SrTiO<sub>3</sub> (amorphous), reaction Sr-O + HF → Sr-F + H-O of one molecule with one Sr-O bond, at one 2.66 Å bond picked for a low transition state, with the attacked Sr bonded to 7 O, and the leaving O to 1 Ti and 3 Sr at angles of 81°, 107° and 136° to the bond, in the product; r²SCAN+rVV10 (remark: a learned potential made the glass; other bonds change too; the molecule falls apart with no barrier; the attacked bond doesn't fully break); distance from the attacked Sr to the leaving O 2.82 Å; distance from the attacked Sr to the molecule's F 2.60 Å; distance from the molecule's F to the transferred H 1.52 Å; distance from the leaving O to the transferred H 1.02 Å